Computed values

hydrogen ad-atom on a free-standing SnO sheet one layer thick by HSE06 (remark: such sites, shapes and spins missed their lab check) => distance from the H atom to its nearest neighbour, Sn (charge -2) 1.84 Å, height of the H atom above the sheet's outer atomic plane (charge -2) 1.15 Å, Bader charge of the H atom (charge -2) -0.49 e